Q: What does r2SCAN give for F_O in monoclinic O2Zr in P2_1/c (defect charge +1, O site with CN = 3, C1 point symmetry)?
A: The average F–Zr bond length over 2 bonds to the defect F is 2.183 Å and the net spin magnetic moment is 0 μ_B.